First-principles data

| Compound | Space group | Method | Remark | Result |
|---|---|---|---|---|
| tetragonal lanthanum tantalate | I41/a, tetragonal | r2SCAN | elastically unstable | C11 193 GPa; C12 127 GPa; C13 71.4 GPa; C33 165 GPa; C44 33.8 GPa; C66 29.8 GPa |
| AgIn6Ga3 | P21/c | r2SCAN | - | average Bader volume of Ag 22.0 Å^3; average Bader volume of In 25.0 Å^3; average Bader volume of Ga 20.8 Å^3 |
| orthorhombic Sr2ZnGa5 | Cmcm, orthorhombic | r2SCAN | - | Re εr at 633 nm wavelength 2.7; optical dielectric constant (imaginary part, 633 nm) 24 |
| TiMnFeGe | F-43m | r2SCAN | - | germanium 4s occupation number per atom 1.4; centroid of the occupied Ge 4s PDOS (EF = 0) -10.06 eV; germanium 4p occupation number per atom 3.5; centroid of the occupied Ge 4p PDOS (EF = 0) -4.22 eV |
| triclinic NpB12H12 | P1, triclinic | HSE06 | - | theoretical band gap Eg 1.69 eV |
| tetragonal Mg2Cu6As5 | I4/mmm, tetragonal | r2SCAN | - | density of states at the Fermi level 0.30 per eV per atom |
| tetragonal Eu2Sc2Sn2O | I4/mmm, tetragonal | r2SCAN | - | mean net atomic charge of Eu from Bader analysis 1.27 e; mean net atomic charge of Sc from Bader analysis 1.54 e; mean net atomic charge of Sn from Bader analysis -2.06 e; mean net atomic charge of O from Bader analysis -1.51 e |
| monoclinic Ca2YNi4Ga2 | C2/m, monoclinic | r2SCAN | - | atomic volume 18.0 Å3/atom |
| orthorhombic LiEuTiO4 | Pbcm, orthorhombic | r2SCAN | - | electric field gradient (EFG) Vzz at lithium nuclei 0.183 ×10²¹ V/m²; ηQ(Li) 0.14; unsigned quadrupole coupling constant (QCC) of Li 0.177 MHz; highest ν_NQR(Li) 0.089 MHz; electric field gradient (EFG) Vzz at titanium nuclei 1.86 ×10²¹ V/m²; ηQ(Ti) 0.64 |
| tetragonal ordered BaCu2Sb1.5As0.5 | P-4m2, tetragonal | r2SCAN | - | enthalpy of formation -0.55 eV/atom |
| La3Rh | Pnma | r2SCAN | - | shear modulus μ 14.1 GPa; E 37.3 GPa; Poisson's ratio 0.32; density 6.81 g/cc; incompressibility K 34.4 GPa; universal anisotropy factor AU 0.38 |
| LiSr3As2H | Pnma | r2SCAN | - | me* (DOS) 2.1 m0; NC (300 K) 7.7e+19 cm^-3; CB1–CB2 separation 0.00 eV; hole effective mass mp* 0.84 m0; hole density-of-states effective mass 3.3 m0; effective density of states at the valence band edge at room temperature 1.5e+20 cm^-3 |